Simulation summary

compound; case; theory; remark; segregation energy from a substitutional site in bulk Rh (negative if bound) [eV]
magnesium solute at the Σ11[1-10](113) symmetrical tilt grain boundary in face-centered cubic rhodium; replacing rhodium 2.3 Å from the grain-boundary plane, one solute atom for every 0.84 nm²; r²SCAN; this method missed its lab check; 0.03